Calculated properties

Magnesium-site cadmium (Cd$_\text{Mg}$) in antifluorite magnesium methanide (substituted fraction x = 1/32) was studied in HSE06 (remark: doubtful: it includes the strain energy of another functional's geometry), where its substitution energy equals 1.31 eV.

Within SOGGA, a (11-20)-oriented trigonal InY$_{3}$Mg$_{2}$ surface in P-3m1 (10.6 Å thick film) is found to have a calculated E$_{g}$ of 0.00 eV.

Within rev-vdW-DF2, selenium-site bromine (Br$_\text{Se}$) (next to 1 In and 2 Sb) in monoclinic InBa$_{2}$SbSe$_{5}$ in P2$_{1}$ (substituted fraction x = 1/20) (remark: doubtful: it includes the strain energy of another functional's geometry) is found to have a substitution energy of -0.29 eV.

tetragonal Ni$_{2}$CaBaSi$_{2}$ in P4mm was studied in HSE06, where its D(E) averaged from about 0.4 eV below to about 0.4 eV above E$_{F}$ equals 0.541 states/eV per atom.

Within r2SCAN, the (0001) surface plane of hexagonal plutonium(III) chloride (PuCl$_{3}$) in P6$_{3}$/m (4.2 Å thick film) (remark: doubtful) is found to have a D(E) averaged from about 0.2 eV below to about 0.2 eV above E$_{F}$ of 1.260 states/eV per atom and a spin polarization P close to the Fermi level of 100 %.

Within PBEsol, LiAgUF8 in I-4m2 is found to have an atomic volume of 14.6 Å^3/atom.

The (010) surface of Ba2Mg2Ga in C2/c (11.1 Å film) was studied in r2SCAN, where its mean nearest-neighbour distance equals 3.076 Å, its extent of the slab's atomic coordinates along the surface normal equals 9.608 Å and its minimum interatomic distance equals 2.645 Å.

Chromium-site bismuth (Bi$_\text{Cr}$) in rhombohedral CrMgO$_{3}$ in R-3 (substituted fraction x = 1/8) was studied in r2SCAN, where its D(E) averaged from about 0.4 eV below to about 0.4 eV above E$_{F}$ equals 0.241 states/eV per atom, its spin polarization P close to the Fermi level equals 100 %, its net μ$_{spin}$ per cell equals 15 Bohr magnetons and its largest single-site spin moment (m$_{max}$) equals 2.317 Bohr magnetons.

a (100)-oriented monoclinic InAuTe$_{2}$ surface in P2$_{1}$ (20.5 Å thick film) was studied in TASK, where its ionisation energy equals 5.21 eV.

Within HSE06, MnFePt2Ni8 in C2/m is found to have a D(E) averaged from about 0.4 eV below to about 0.4 eV above E$_{F}$ of 0.237 states/eV per atom, a spin polarization P close to the Fermi level of -15.19 %, a largest single-site spin moment (m$_{max}$) of 4.144 Bohr magnetons and a ΔE$_{mix}$ vs. Cmmm MnPtNi$_{4}$ and Cmmm FePtNi$_{4}$ of -11.07 meV/atom.

Within HSE06, orthorhombic Al$_{3}$Sc$_{5}$N$_{8}$ in Pmmm is found to have a formation enthalpy of -1.73 eV atom⁻¹.

Within HSE06, a neutral C interstitial in Zr2N in P-3m1 (27-atom cell, N-rich) (remark: doubtful: it includes the strain energy of another functional's geometry) is found to have a defect formation enthalpy ΔH$_{f}$ of -2.01 eV.